First-principles data

r²SCAN+SOC run on orthorhombic CuRu5WMo in No. 38 (remark: doubtful: it includes the strain energy of another functional's geometry) finished: mixing enthalpy with respect to Amm2 W2Ru5Cu and Amm2 Mo2Ru5Cu = 0.099 meV atom⁻¹